With r2SCAN+rVV10, we obtain for the reaction O-H* + W(NtBu)2(NMe2)2 → O-W(NtBu)2(NMe2)* + HNMe2 (first ligand exchange) on hydroxylated monoclinic HfO2(-111), with 2.3 terminal OH and 2.3 bridging OH per nm² (1.31 nm² cell) a Bader charge on the reacting H atom in the transition state of 0.56 e, a Bader charge on the reacting W atom in the transition state of 2.54 e and a Bader charge on the reacting N atom in the transition state of -1.19 e. With r2SCAN+rVV10, we obtain for the reaction O-H* + TiCp(NMe2)3 → O-Ti(NMe2)3* + CpH (first ligand exchange) on hydroxylated anatase TiO₂(001) with 4.7 terminal OH/nm² (1.28 nm² simulation cell) a Bader charge on the reacting H atom in the transition state of 0.43 e and a Bader charge on the reacting Ti atom in the transition state of 2.05 e. With r2SCAN+rVV10, we obtain for the reaction O-H* + ZrCp(NMe2)3 → O-Zr(C5H5)(NMe2)2* + HNMe2 (first ligand exchange) on wurtzite ZnO(101̄0), hydroxylated with 3.0 nm⁻² terminal OH, 3.0 nm⁻² bridging OH and 3.0 nm⁻² H₂O (1.34 nm² simulation cell) (remark: the saddle covers only a later part of the step; the saddle may be that of another motion) a Bader charge on the reacting H atom in the transition state of 0.41 e, a Bader charge on the reacting Zr atom in the transition state of 2.39 e and a Bader charge on the reacting N atom in the transition state of -1.12 e. With r2SCAN+rVV10, we obtain for the reaction C2H5* + H* → C2H6(g) (recombinative desorption) at two neighbouring top atoms (In-C2H5 and In-H) on H-precovered InN(0001), reaction site excepted (H adatoms at 0.75 per surface atom, 1.30 nm² cell) a Bader charge on the reacting H atom in the transition state of -0.05 e and a Bader charge on the reacting C atom in the transition state of -0.32 e.